Relaxed structures from a DFT study of interstitial O near the interface of HfSiO4 on Si(001)

They can include metastable forms and reference structures, such as a clean host or a free molecule. Learned potentials proposed many of the starting structures, and made any amorphous part.

A periodic cell (H4Hf19O89Si123), relaxed in r2SCAN:
235
Lattice="10.8885 0 0 0 10.8885 0 -1.2979 0.0441 32.6726" pbc="T T T"
O 1.135 3.95 0.029
O 3.563 6.849 0.028
O 9.236 1.496 0.108
Si 0.214 5.256 0.433
Si 4.795 5.806 0.405
Si 5.609 10.275 0.432
Si 8.079 2.544 0.612
Si 7.411 8.684 0.595
Si 10.33 0.404 0.653
Si 2.226 2.911 0.706
Si 2.531 7.952 0.71
Si 6.464 1.269 1.744
Si 9.297 4.222 1.717
Si 6.419 6.91 1.759
Si 3.823 9.558 1.841
Si 9.169 9.63 1.828
Si 3.788 4.179 1.851
Si 1.018 1.442 2.034
Si 1.084 6.748 2.042
Si 7.848 5.532 3.05
Si 5.124 2.708 3.084
Si 10.548 8.25 3.149
Si 2.446 0.025 3.222
Si 7.851 0.064 3.264
Si 10.555 2.879 3.273
Si 5.106 8.179 3.267
Si 2.472 5.438 3.373
Si 6.468 4.125 4.404
Si 9.153 6.93 4.461
Si 3.78 1.421 4.567
Si 9.21 1.47 4.603
Si 1.056 9.556 4.56
Si 6.484 9.573 4.598
Si 1.036 4.125 4.69
Si 3.792 6.848 4.674
Si 7.757 2.819 5.842
Si 10.527 5.63 5.832
Si 5.136 0.053 5.949
Si 10.608 0.062 5.933
Si 5.184 5.448 5.918
Si 7.847 8.21 5.94
Si 2.416 2.723 5.998
Si 2.403 8.209 5.978
Si 9.021 4.349 7.071
Si 6.526 1.413 7.29
Si 3.822 4.093 7.296
Si 1.035 6.831 7.307
Si 6.507 6.827 7.312
Si 3.83 9.525 7.326
Si 9.256 9.556 7.277
Si 1.199 1.234 7.373
O 10.082 3.378 7.805
Si 7.905 0.025 8.636
Si 2.434 5.444 8.637
Si 5.177 2.743 8.666
Si 7.843 5.511 8.705
Si -0.284 8.202 8.665
Si 5.167 8.166 8.688
Si 2.528 10.815 8.752
Si -0.026 2.491 8.905
Si 3.787 6.786 10.036
Si 9.282 6.826 10.037
Si 6.576 9.531 10.027
Si 9.253 1.28 10.107
Si 3.875 1.371 10.052
Si 1.215 4.07 10.118
Si 6.535 4.07 10.057
Si 1.095 9.483 10.075
Si 7.884 2.68 11.424
Si 5.168 5.441 11.409
Si -0.226 5.452 11.374
Si 2.449 8.125 11.445
Si 7.923 8.164 11.423
Si -0.276 10.818 11.438
Si 5.231 10.895 11.399
Si 2.585 2.739 11.457
Si 1.14 1.346 12.655
Si 9.274 4.091 12.674
Si 3.859 9.53 12.725
Si 1.095 6.766 12.838
Si 6.521 6.809 12.765
Si 9.264 9.496 12.843
Si 6.53 1.33 12.86
Si 3.899 4.095 12.874
Si -0.201 2.73 13.938
Si 2.475 10.897 14.025
Si 7.88 5.379 14.05
Si 5.196 8.22 14.149
Si 2.502 5.442 14.22
Si -0.287 8.123 14.202
Si 7.886 10.834 14.227
Si 5.207 2.713 14.276
Si 9.352 1.422 15.308
Si 1.083 4.009 15.43
Si 1.183 9.533 15.422
Si 3.699 1.353 15.523
Si 9.112 6.783 15.46
Si 6.646 4.053 15.598
Si 3.885 6.847 15.563
Si 6.546 9.471 15.697
Si -0.096 0.168 16.623
Si -0.467 5.268 16.608
Si 5.65 5.849 16.729
Si 8.393 2.941 16.809
Si 2.765 8.499 16.842
Si 4.923 10.764 16.843
Si 2.041 2.421 16.9
Si 7.342 7.522 16.9
O 9.412 4.156 17.282
O 0.932 1.247 17.394
O 3.876 9.614 17.546
H 10.01 10.308 17.636
O 0.352 6.156 17.69
O 5.374 0.8 18.125
O 8.212 2.008 18.104
H 5.274 5.497 18.121
O 2.094 8.185 18.303
O 2.394 2.973 18.379
O 7.637 7.526 18.515
Hf 0.587 7.155 19.327
O 3.155 0.631 19.623
Si 4.787 0.988 19.616
O -0.315 0.441 19.843
O 9.914 8.552 19.781
Hf 3.2 9.404 19.904
Hf 8.838 1.709 19.964
Hf 1.516 2.084 19.98
O 9.813 5.876 20.015
O 4.158 7.722 20.12
O 5.091 2.437 20.235
O -0.112 3.252 20.154
O 7.508 0.376 20.311
O 4.328 5.037 20.26
O 1.271 9.21 20.346
O 8.323 3.627 20.444
O 1.942 6.245 20.352
Hf 8.243 7.281 20.38
Si -0.23 9.834 20.515
O 5.199 10.526 20.485
Si 9.713 4.377 20.725
Si 3.514 6.358 20.758
Si 4.238 3.607 21.012
O 2.699 3.155 21.097
O 7.597 8.98 21.286
Si 6.619 10.355 21.454
O 7.039 6.217 21.665
O 1.383 0.938 21.888
O 9.333 1.654 22.109
O 3.166 9.752 22.062
O -0.628 9.896 22.077
O 9.95 4.72 22.302
O 3.621 6.552 22.34
O 9.292 7.351 22.357
O 4.899 3.869 22.505
O 5.735 9.24 22.619
Si 2.661 0.288 22.72
O 6.91 0.569 22.661
O 3.829 1.346 22.922
Si 8.018 1.669 23.125
Si 9.655 6.023 23.23
Hf 7.343 7.996 23.209
Hf -0.187 0.391 23.318
Hf 6.546 5.033 23.333
Hf 4.128 8.186 23.334
O 7.346 3.115 23.367
O 5.734 6.963 23.915
O 2.071 7.997 24.021
O 8.243 5.894 24.064
O 1.845 10.9 24.108
Hf 4.552 2.682 24.202
O 0.039 6.175 24.189
O 8.902 0.997 24.355
O 7.835 9.143 24.667
Si 1.338 6.819 24.881
O 5.673 1.316 25.012
O -0.241 10.02 24.96
O 5.607 4.38 25.166
O 2.442 5.668 25.205
O 3.966 9.212 25.165
O 2.988 3.11 25.331
Hf 1.736 9.433 25.729
Hf 8.855 10.326 25.8
Si 2.514 4.394 26.202
O 0.96 7.676 26.204
Si 5.904 1.107 26.576
Si 4.523 9.278 26.689
O 7.438 0.686 26.917
O -1.064 1.19 26.942
O 1.053 4.295 26.926
O 5.653 8.182 27.066
O 5.048 10.743 27.076
Hf 5.7 4.432 27.21
O 1.193 10.632 27.222
O 5.621 2.503 27.302
O 3.575 4.617 27.439
O 8.97 9.176 27.406
O 3.152 9.108 27.521
O 7.617 4.736 27.728
Si 0.2 0.79 27.811
O 1.125 2.031 28.38
O 5.172 6.163 28.636
Si 5.79 7.668 28.624
Hf 8.397 1.118 28.674
Hf 0.587 4.111 28.773
O 9.557 3.226 28.878
Si 8.461 8.906 28.906
O 3.536 0.862 29.043
Si 8.637 4.621 28.979
O 7.372 7.693 29.008
O -0.931 5.63 29.051
O -0.601 0.323 29.177
O 5.242 3.828 29.524
O 7.83 10.286 29.463
Si 2.308 1.712 29.558
O 1.609 5.733 29.629
O 4.893 8.586 29.586
Hf 3.665 5.064 29.682
Hf 3.333 9.797 29.657
O 7.162 2.094 29.782
O -1.095 8.53 29.819
O 2.4 3.323 29.881
O 1.604 8.783 29.925
O 7.712 4.574 30.321
Si 6.535 3.424 30.417
Hf 0.173 7.041 30.391
O 1.577 0.678 30.584
Hf 0.183 10.123 30.732
O 3.962 5.412 31.569
O 3.831 10.288 31.553
O -0.974 6.138 31.709
O 6.082 3.23 31.948
H 6.53 8.327 31.896
O -1.053 10.853 32.017
O 0.372 8.463 32.059
H 1.623 2.244 32.288

A periodic cell (H4Hf19O89Si123), relaxed in r2SCAN:
235
Lattice="10.8885 0 0 0 10.8885 0 -1.2979 0.0441 32.6726" pbc="T T T"
O 1.199 3.928 0.04
O 3.561 6.786 0.048
O 9.188 1.372 0.09
Si 0.232 5.204 0.434
Si 4.798 5.747 0.416
Si 5.604 10.225 0.434
Si 8.075 2.464 0.6
Si 7.405 8.623 0.608
Si 10.309 0.318 0.654
Si 2.257 2.864 0.731
Si 2.526 7.9 0.705
Si 9.31 4.135 1.692
Si 6.453 1.218 1.752
Si 6.424 6.839 1.767
Si 3.809 9.507 1.827
Si 3.822 4.129 1.891
Si 9.164 9.541 1.864
Si 0.989 1.396 2.005
Si 1.08 6.707 2.045
Si 7.859 5.427 3.036
Si 5.164 2.661 3.139
Si 5.088 8.116 3.244
Si 10.53 8.148 3.21
Si 2.403 10.859 3.179
Si 10.551 2.822 3.277
Si 7.832 10.89 3.26
Si 2.478 5.405 3.372
Si 3.727 1.364 4.513
Si 6.552 4.052 4.492
Si 9.167 6.738 4.499
Si 9.197 1.399 4.591
Si 1.043 9.517 4.563
Si 6.46 9.495 4.573
Si 1.055 4.079 4.677
Si 3.796 6.805 4.683
Si 10.57 0.017 5.929
Si 5.196 5.399 5.924
Si 7.813 8.061 5.859
Si 5.041 10.868 5.858
Si 2.412 2.684 5.976
Si 7.86 2.729 5.964
Si 10.548 5.462 5.954
Si 2.391 8.18 5.968
Si 6.382 1.34 7.181
Si 9.191 9.413 7.152
Si 3.81 4.073 7.292
Si 1.029 6.829 7.314
Si 6.507 6.768 7.33
Si 3.754 9.543 7.325
Si 1.043 1.359 7.362
Si 9.237 4.088 7.356
Si 7.671 10.691 8.368
Si 2.49 5.517 8.621
Si 2.426 0.021 8.713
Si 5.172 2.724 8.654
Si -0.147 2.883 8.74
Si 7.891 5.455 8.715
Si -0.322 8.21 8.652
Si 5.139 8.17 8.666
O 8.735 0.839 9.01
Si 3.825 1.402 10.032
Si 3.791 6.841 10.038
Si 9.254 6.853 10.044
Si 1.044 9.547 10.049
Si 6.51 9.519 10.022
Si 6.524 4.079 10.056
Si 1.211 4.22 10.052
Si 9.465 1.621 10.225
Si 5.205 0.055 11.377
Si 2.535 2.811 11.398
Si -0.223 5.532 11.383
Si 5.165 5.483 11.395
Si 2.426 8.195 11.419
Si 7.905 8.212 11.413
Si -0.24 0.04 11.461
Si 7.876 2.776 11.493
Si 1.174 1.418 12.686
Si 9.287 4.183 12.711
Si 3.848 9.582 12.716
Si 3.866 4.147 12.84
Si 1.09 6.844 12.839
Si 6.518 6.851 12.761
Si 9.247 9.582 12.81
Si 6.511 1.373 12.856
Si 2.497 0.07 14.042
Si -0.201 2.786 13.951
Si 7.883 5.457 14.074
Si 5.184 8.262 14.134
Si 2.49 5.5 14.209
Si -0.303 8.207 14.184
Si 7.867 10.884 14.224
Si 5.183 2.768 14.254
Si 9.339 1.472 15.303
Si 1.081 4.067 15.436
Si 1.177 9.598 15.416
Si 3.706 1.413 15.54
Si 9.112 6.866 15.469
Si 6.633 4.103 15.584
Si 3.877 6.895 15.554
Si 6.533 9.512 15.688
Si -0.105 0.225 16.621
Si -0.479 5.325 16.599
Si 5.642 5.897 16.723
Si 8.38 2.989 16.804
Si 2.754 8.545 16.834
Si 4.921 10.808 16.844
Si 2.037 2.475 16.907
Si 7.332 7.572 16.906
O 9.387 4.22 17.263
O 0.917 1.307 17.395
O 3.867 9.657 17.537
H 10.003 10.36 17.632
O 0.346 6.2 17.688
O 5.382 0.826 18.134
O 8.215 2.057 18.103
H 5.261 5.54 18.112
O 2.089 8.222 18.296
O 2.396 3.011 18.39
O 7.619 7.569 18.522
Hf 0.586 7.187 19.328
O 3.153 0.655 19.623
Si 4.786 1.01 19.622
O -0.318 0.466 19.843
O 9.909 8.578 19.78
Hf 3.198 9.427 19.902
Hf 8.834 1.734 19.963
Hf 1.515 2.109 19.982
O 9.811 5.9 20.012
O -0.117 3.274 20.149
O 4.156 7.743 20.108
O 5.09 2.458 20.243
O 7.504 0.398 20.309
O 4.329 5.054 20.256
O 1.943 6.266 20.34
O 1.268 9.232 20.344
O 8.319 3.652 20.448
Hf 8.239 7.302 20.379
Si -0.233 9.858 20.514
O 5.196 10.545 20.487
Si 9.71 4.401 20.722
Si 3.515 6.377 20.747
Si 4.235 3.628 21.016
O 2.695 3.178 21.103
O 7.598 9 21.286
Si 6.619 10.372 21.452
O 7.038 6.235 21.663
O 1.382 0.957 21.889
O 9.33 1.674 22.11
O 3.163 9.766 22.059
O -0.63 9.916 22.076
O 9.949 4.739 22.299
O 3.621 6.569 22.329
O 9.29 7.369 22.358
O 4.896 3.888 22.507
O 5.732 9.252 22.615
Si 2.661 0.303 22.718
O 6.911 0.58 22.662
O 3.833 1.358 22.915
Si 8.018 1.681 23.127
Si 9.652 6.04 23.229
Hf 7.339 8.01 23.206
Hf -0.185 0.407 23.32
Hf 6.541 5.048 23.334
Hf 4.126 8.197 23.328
O 7.334 3.122 23.374
O 5.73 6.972 23.912
O 2.073 7.995 24.022
O 8.24 5.907 24.062
O 1.848 10.91 24.107
Hf 4.566 2.683 24.202
O 0.035 6.184 24.19
O 8.904 1.007 24.356
O 7.828 9.152 24.667
Si 1.336 6.819 24.884
O 5.667 1.298 25.012
O -0.239 10.026 24.955
O 5.609 4.385 25.168
O 2.432 5.662 25.212
O 3.968 9.215 25.163
O 2.995 3.108 25.323
Hf 1.739 9.432 25.724
Hf 8.858 10.329 25.797
Si 2.511 4.383 26.202
O 0.958 7.679 26.203
Si 5.9 1.093 26.576
Si 4.526 9.263 26.688
O 7.439 0.687 26.915
O -1.06 1.173 26.949
O 1.05 4.266 26.925
O 5.648 8.154 27.057
O 5.061 10.722 27.085
Hf 5.696 4.418 27.211
O 1.197 10.617 27.225
O 5.6 2.489 27.295
O 3.569 4.603 27.442
O 8.97 9.17 27.398
O 3.156 9.093 27.518
O 7.614 4.701 27.732
Si 0.2 0.767 27.82
O 1.124 2.007 28.392
O 5.176 6.137 28.637
Si 5.793 7.642 28.616
Hf 8.398 1.089 28.677
Hf 0.585 4.082 28.772
O 9.555 3.192 28.889
Si 8.463 8.883 28.896
Si 8.632 4.585 28.984
O 7.377 7.667 28.991
O 3.532 0.838 29.056
O -0.938 5.597 29.05
O -0.6 0.292 29.182
O 5.235 3.801 29.527
O 7.829 10.256 29.462
Si 2.303 1.687 29.574
O 1.604 5.706 29.626
O 4.9 8.56 29.581
Hf 3.662 5.037 29.684
Hf 3.339 9.768 29.653
O 7.151 2.064 29.769
O -1.093 8.497 29.806
O 2.396 3.3 29.889
O 1.609 8.759 29.919
O 7.705 4.537 30.326
Si 6.526 3.388 30.416
Hf 0.161 7.001 30.387
O 1.568 0.657 30.6
Hf 0.189 10.084 30.729
O 3.959 5.365 31.575
O 3.835 10.247 31.553
O -0.974 6.084 31.706
O 6.078 3.171 31.945
H 6.532 8.271 31.91
O 0.378 8.404 32.044
O -1.065 10.763 32.025
H 1.671 2.2 32.321

A periodic cell (H4Hf19O89Si123, charge +1, net moment 1 μB), relaxed in r2SCAN:
235
Lattice="10.8885 0 0 0 10.8885 0 -1.2979 0.0441 32.6726" pbc="T T T"
O 1.24 3.876 0.017
O 9.303 1.419 0.111
O 3.639 6.797 0.056
Si 0.296 5.169 0.408
Si 4.863 5.748 0.417
Si 5.665 10.22 0.411
Si 8.153 2.48 0.603
Si 7.468 8.625 0.594
Si 10.391 0.329 0.672
Si 2.32 2.841 0.72
Si 2.582 7.894 0.693
Si 6.54 1.208 1.721
Si 9.369 4.157 1.715
Si 6.49 6.849 1.774
Si 3.882 9.5 1.815
Si 3.874 4.123 1.879
Si 9.221 9.548 1.854
Si 1.078 1.39 2.035
Si 1.142 6.661 2.01
Si 5.263 2.663 3.086
Si 7.925 5.466 3.074
Si 10.583 8.096 3.143
Si 2.514 10.848 3.188
Si 7.898 0.011 3.262
Si 10.614 2.823 3.276
Si 5.158 8.127 3.257
Si 2.526 5.386 3.372
Si 3.9 1.353 4.487
Si 6.599 4.058 4.479
Si 9.225 6.796 4.55
Si 1.126 9.418 4.455
Si 9.271 1.406 4.596
Si 6.538 9.515 4.591
Si 1.099 4.066 4.69
Si 3.851 6.794 4.665
Si -0.216 10.786 5.781
Si 2.565 2.668 5.879
Si 5.241 5.405 5.929
Si 5.189 10.895 5.933
Si 7.913 2.759 5.964
Si 10.59 5.47 5.973
Si 2.451 8.16 5.954
Si 7.895 8.164 5.954
Si 1.297 1.12 7.072
Si 6.519 1.403 7.289
Si 3.821 4.088 7.283
Si 1.053 6.846 7.308
Si 6.501 6.838 7.322
Si 3.828 9.528 7.298
Si 9.272 9.572 7.259
Si 9.125 4.238 7.361
O 0.231 2.025 7.877
Si 7.893 0.047 8.64
Si 2.426 5.467 8.636
Si 5.17 2.757 8.668
Si -0.297 8.215 8.662
Si 5.149 8.187 8.688
Si 2.499 10.844 8.691
Si 7.806 5.546 8.751
Si 10.341 2.988 8.908
Si 3.794 1.427 10.013
Si 3.736 6.846 10.031
Si 1.035 9.566 10.037
Si 6.521 9.589 10.019
Si 9.088 1.429 10.128
Si 6.457 4.133 10.08
Si 1.062 4.215 10.092
Si 9.218 6.906 10.054
Si -0.35 0.05 11.378
Si 5.15 0.073 11.389
Si 2.454 2.808 11.387
Si 5.091 5.506 11.425
Si -0.299 5.571 11.429
Si 2.381 8.203 11.433
Si 7.854 8.238 11.436
Si 7.747 2.751 11.502
Si 1.067 1.413 12.635
Si 9.2 4.164 12.685
Si 3.795 9.59 12.716
Si 3.78 4.153 12.836
Si 6.455 6.871 12.767
Si 9.198 9.605 12.806
Si 6.404 1.393 12.892
Si 1.029 6.875 12.858
Si -0.267 2.794 13.947
Si 2.402 0.075 14.021
Si 7.811 5.442 14.075
Si 2.425 5.515 14.221
Si -0.362 8.232 14.201
Si 5.131 8.28 14.155
Si 7.806 10.906 14.223
Si 5.088 2.788 14.286
Si 9.274 1.484 15.299
Si 1.02 4.072 15.429
Si 9.046 6.87 15.447
Si 1.112 9.61 15.427
Si 3.614 1.414 15.527
Si 6.558 4.114 15.602
Si 3.818 6.907 15.56
Si 6.49 9.529 15.69
Si -0.183 0.232 16.629
Si -0.533 5.343 16.606
Si 5.578 5.913 16.743
Si 8.326 2.998 16.822
Si 2.7 8.563 16.846
Si 4.863 10.822 16.839
Si 1.964 2.476 16.922
Si 7.284 7.578 16.918
O 9.326 4.241 17.255
O 0.838 1.319 17.378
O 3.824 9.667 17.518
H 9.923 10.371 17.64
O 0.296 6.227 17.673
O 5.335 0.84 18.121
O 8.189 2.061 18.113
H 5.193 5.56 18.13
O 2.039 8.242 18.3
O 2.347 3.002 18.395
O 7.599 7.571 18.52
Hf 0.56 7.187 19.339
O 3.129 0.657 19.629
Si 4.762 1.014 19.623
O 9.892 8.583 19.784
O -0.325 0.463 19.854
Hf 3.175 9.435 19.943
Hf 8.822 1.731 19.981
Hf 1.5 2.118 20.028
O 9.793 5.899 20.012
O 4.135 7.746 20.075
O 5.072 2.461 20.24
O -0.133 3.277 20.16
O 7.488 0.398 20.308
O 4.325 5.057 20.251
O 1.934 6.259 20.32
Hf 8.223 7.304 20.389
O 1.247 9.214 20.377
O 8.303 3.65 20.454
Si -0.251 9.855 20.532
O 5.181 10.55 20.483
Si 9.691 4.403 20.732
Si 3.506 6.382 20.731
Si 4.234 3.637 21.024
O 2.691 3.194 21.118
O 7.588 9.003 21.288
Si 6.604 10.373 21.456
O 7.032 6.237 21.664
O 1.379 0.961 21.907
O 9.319 1.674 22.114
O 3.155 9.771 22.07
O -0.648 9.922 22.091
O 9.936 4.744 22.305
O 3.612 6.586 22.309
O 9.285 7.373 22.355
O 4.9 3.895 22.509
O 5.721 9.252 22.614
Si 2.661 0.309 22.738
O 6.903 0.58 22.663
O 3.837 1.361 22.917
Si 8.01 1.676 23.136
Si 9.651 6.049 23.234
Hf 7.336 8.015 23.214
Hf -0.189 0.405 23.34
Hf 6.544 5.048 23.345
Hf 4.126 8.191 23.34
O 7.325 3.116 23.385
O 5.726 6.971 23.913
O 2.078 7.995 24.029
O 8.238 5.921 24.066
O 1.849 10.914 24.123
Hf 4.587 2.678 24.206
O 0.039 6.191 24.188
O 8.902 1.002 24.362
O 7.824 9.156 24.673
Si 1.343 6.815 24.889
O 5.679 1.289 25.02
O -0.235 10.021 24.964
O 5.621 4.387 25.17
O 2.443 5.659 25.207
O 3.976 9.216 25.168
O 3.019 3.107 25.325
Hf 1.75 9.426 25.737
Hf 8.862 10.324 25.809
Si 2.533 4.383 26.202
O 0.97 7.672 26.212
Si 5.915 1.089 26.585
Si 4.545 9.256 26.689
O 7.455 0.687 26.924
O 1.072 4.264 26.922
O -1.043 1.166 26.951
O 5.664 8.145 27.056
O 5.084 10.712 27.092
Hf 5.719 4.416 27.213
O 1.208 10.601 27.243
O 5.618 2.488 27.299
O 3.591 4.604 27.444
O 8.984 9.168 27.407
O 3.174 9.087 27.521
O 7.639 4.702 27.721
Si 0.218 0.766 27.824
O 1.15 2.004 28.385
O 5.202 6.13 28.641
Si 5.813 7.637 28.616
Hf 8.418 1.091 28.683
Hf 0.613 4.078 28.769
O 9.582 3.198 28.881
Si 8.48 8.883 28.906
O 3.567 0.838 29.04
Si 8.662 4.593 28.969
O -0.906 5.604 29.031
O 7.396 7.667 28.997
O -0.58 0.303 29.193
O 5.266 3.797 29.538
O 7.851 10.259 29.473
Si 2.337 1.683 29.559
O 1.638 5.701 29.626
O 4.918 8.556 29.58
Hf 3.362 9.769 29.64
Hf 3.693 5.03 29.687
O 7.186 2.069 29.786
O -1.073 8.498 29.812
O 2.425 3.293 29.888
O 1.634 8.749 29.909
O 7.74 4.553 30.314
Si 6.567 3.401 30.42
Hf 0.193 6.997 30.363
O 1.61 0.638 30.58
Hf 0.222 10.075 30.717
O 3.877 10.252 31.542
O 4.013 5.356 31.58
O -0.918 6.054 31.689
H 6.607 8.257 31.905
O 6.147 3.193 31.96
O 0.425 8.389 32.039
O -0.987 10.762 32.05
H 1.743 2.157 32.329

A periodic cell (H4Hf19O89Si123), relaxed in r2SCAN:
235
Lattice="10.8885 0 0 0 10.8885 0 -1.2979 0.0441 32.6726" pbc="T T T"
O 1.182 3.975 0.025
O 3.557 6.843 0.032
O 9.185 1.449 0.104
Si 0.228 5.256 0.436
Si 4.8 5.812 0.405
Si 5.603 10.29 0.424
Si 10.302 0.38 0.648
Si 8.066 2.535 0.61
Si 7.414 8.71 0.587
Si 2.25 2.921 0.716
Si 2.531 7.954 0.711
Si 9.305 4.21 1.706
Si 6.429 6.935 1.743
Si 6.449 1.277 1.75
Si 3.827 9.559 1.834
Si 3.812 4.192 1.868
Si 9.168 9.603 1.868
Si 0.987 1.448 1.99
Si 1.083 6.756 2.047
Si 7.871 5.564 3.02
Si 5.152 2.732 3.112
Si 2.396 0.02 3.159
Si 10.536 8.203 3.212
Si 7.831 0.061 3.262
Si 10.546 2.863 3.274
Si 5.123 8.194 3.267
Si 2.485 5.459 3.371
Si 6.526 4.193 4.4
Si 3.705 1.43 4.476
Si 9.184 1.45 4.604
Si 9.162 6.851 4.553
Si 1.054 9.561 4.559
Si 6.486 9.583 4.623
Si 1.047 4.128 4.662
Si 3.806 6.87 4.673
Si 5.019 0.081 5.84
Si 7.83 2.906 5.837
Si 10.588 0.049 5.933
Si 5.201 5.472 5.916
Si 2.407 2.735 5.957
Si 10.553 5.507 5.951
Si 2.416 8.229 5.977
Si 7.856 8.202 5.978
Si 6.289 1.63 7.037
Si 1.076 1.36 7.333
Si 3.791 4.132 7.263
Si 9.222 4.115 7.322
Si 1.09 6.809 7.304
Si 6.534 6.806 7.341
Si 9.374 9.437 7.312
Si 3.799 9.587 7.33
O 7.28 0.613 7.803
Si 2.453 5.463 8.638
Si 2.439 0.017 8.715
Si -0.291 2.724 8.681
Si 5.115 2.814 8.65
Si 7.899 5.46 8.717
Si -0.204 8.121 8.702
Si 5.176 8.19 8.686
Si 8.143 10.651 8.864
Si 3.857 1.38 10.02
Si 1.124 4.085 10.014
Si 3.804 6.804 10.037
Si 9.318 1.334 10.117
Si 6.535 4.072 10.055
Si 9.284 6.809 10.066
Si 6.589 9.445 10.126
Si 1.11 9.503 10.077
Si 5.227 0.015 11.384
Si 7.871 2.667 11.42
Si 2.525 2.751 11.383
Si -0.223 5.448 11.385
Si 5.174 5.449 11.409
Si 2.464 8.142 11.445
Si -0.234 10.855 11.448
Si 7.931 8.106 11.495
Si 1.172 1.354 12.673
Si 9.271 4.078 12.672
Si 3.874 9.536 12.728
Si 3.856 4.1 12.827
Si 1.099 6.78 12.832
Si 6.523 6.769 12.813
Si 9.269 9.522 12.834
Si 6.517 1.329 12.859
Si -0.199 2.723 13.94
Si 2.498 10.901 14.037
Si 7.888 5.349 14.077
Si 5.179 2.722 14.248
Si 2.496 5.45 14.212
Si -0.285 8.14 14.192
Si 5.203 8.219 14.158
Si 7.878 10.837 14.226
Si 9.35 1.42 15.308
Si 1.079 4.013 15.427
Si 1.188 9.54 15.419
Si 3.707 1.36 15.532
Si 9.117 6.789 15.455
Si 6.627 4.037 15.601
Si 3.882 6.848 15.564
Si 6.55 9.47 15.704
Si -0.096 0.168 16.623
Si -0.471 5.27 16.606
Si 5.649 5.848 16.727
Si 8.384 2.935 16.807
Si 2.765 8.502 16.843
Si 4.929 10.767 16.849
Si 2.039 2.425 16.899
Si 7.346 7.519 16.9
O 9.391 4.166 17.268
O 0.929 1.252 17.391
O 3.876 9.617 17.546
H 10.016 10.303 17.637
O 0.35 6.148 17.696
O 5.381 0.798 18.134
O 8.219 2.005 18.106
H 5.273 5.503 18.12
O 2.091 8.187 18.302
O 2.391 2.976 18.38
O 7.639 7.519 18.515
Hf 0.586 7.154 19.328
O 3.155 0.632 19.625
Si 4.788 0.988 19.622
O -0.316 0.44 19.844
O 9.913 8.551 19.783
Hf 3.199 9.405 19.906
Hf 8.838 1.707 19.967
Hf 1.516 2.084 19.981
O 9.812 5.875 20.018
O 4.157 7.722 20.119
O 5.091 2.438 20.239
O -0.113 3.251 20.156
O 7.507 0.375 20.315
O 4.328 5.037 20.263
O 1.27 9.209 20.348
O 8.322 3.626 20.446
O 1.941 6.245 20.353
Hf 8.241 7.279 20.382
Si -0.231 9.832 20.516
O 5.198 10.526 20.491
Si 9.711 4.376 20.728
Si 3.514 6.359 20.759
Si 4.237 3.607 21.015
O 2.697 3.156 21.098
O 7.595 8.978 21.287
Si 6.619 10.353 21.457
O 7.038 6.214 21.667
O 1.381 0.938 21.888
O 9.332 1.654 22.112
O 3.165 9.752 22.064
O -0.63 9.895 22.078
O 9.947 4.718 22.305
O 3.62 6.553 22.34
O 9.29 7.35 22.359
O 4.896 3.87 22.508
O 5.734 9.238 22.622
Si 2.659 0.288 22.721
O 6.909 0.567 22.664
O 3.827 1.346 22.923
Si 8.017 1.668 23.127
Si 9.653 6.022 23.232
Hf 7.342 7.994 23.21
Hf -0.189 0.391 23.319
Hf 6.543 5.032 23.336
Hf 4.126 8.186 23.336
O 7.344 3.114 23.37
O 5.732 6.961 23.917
O 2.07 7.996 24.024
O 8.241 5.893 24.067
O 1.842 10.9 24.109
Hf 4.546 2.681 24.205
O 0.038 6.175 24.19
O 8.901 0.996 24.357
O 7.833 9.141 24.668
Si 1.335 6.819 24.883
O 5.663 1.312 25.016
O -0.244 10.018 24.96
O 5.602 4.378 25.168
O 2.439 5.667 25.209
O 3.965 9.217 25.165
O 2.981 3.109 25.332
Hf 1.732 9.433 25.729
Hf 8.853 10.324 25.801
Si 2.508 4.393 26.204
O 0.956 7.677 26.205
Si 5.898 1.104 26.579
Si 4.519 9.279 26.69
O 7.433 0.682 26.916
O -1.07 1.19 26.942
O 1.047 4.294 26.927
O 5.65 8.183 27.066
O 5.039 10.744 27.084
Hf 5.695 4.43 27.212
O 1.192 10.639 27.218
O 5.619 2.501 27.305
O 3.57 4.614 27.441
O 8.967 9.172 27.404
O 3.148 9.105 27.519
O 7.611 4.736 27.73
Si 0.194 0.791 27.811
O 1.114 2.033 28.386
O 5.167 6.162 28.633
Si 5.786 7.666 28.623
Hf 8.391 1.116 28.674
Hf 0.58 4.114 28.774
O 9.55 3.225 28.88
Si 8.457 8.903 28.904
Si 8.63 4.62 28.981
O 7.368 7.69 29.006
O 3.515 0.861 29.051
O -0.939 5.63 29.055
O -0.607 0.318 29.174
O 5.235 3.827 29.524
O 7.823 10.283 29.457
Si 2.291 1.715 29.57
O 1.603 5.737 29.627
O 4.889 8.582 29.586
Hf 3.659 5.064 29.682
Hf 3.33 9.793 29.652
O 7.156 2.092 29.782
O -1.1 8.528 29.818
O 2.39 3.328 29.885
O 1.597 8.791 29.922
O 7.705 4.571 30.323
Si 6.527 3.421 30.417
Hf 0.166 7.041 30.393
O 1.552 0.696 30.604
Hf 0.175 10.125 30.735
O 3.824 10.295 31.546
O 3.961 5.417 31.568
O -0.98 6.143 31.714
O 6.072 3.227 31.947
H 6.547 8.364 31.889
O -1.096 10.818 32.007
O 0.376 8.464 32.058
H 1.666 2.256 32.308
